Computed values

Sc₇Te in Cmcm, chlorine on the tellurium site (ClTe), 1 out of 4; hybrid DFT (HSE06); density of states within about 0.4 eV of the Fermi level 0.827 states/eV per atom